Si (silicon), C_Si–Nᵢ pair, charge 0, spin 1/2, about C1 symmetry, nucleus: Si with 1 N at 1.73 Å, 1 C at 1.91 Å and 1 Si at 2.37 Å, with the most spin / PBEsol on HSE06 geometries (remark: the isotropic part lacks core polarization) / Fermi-contact hyperfine coupling a for silicon-29: -164 MHz / ²⁹Si dipolar hyperfine coupling T (A∥ = a_iso + 2T): -35.7 MHz